crystal  space group  functional  volume [Å³ per atom]
hexagonal Co3Ru  P-6m2, #187  r2SCAN  11.6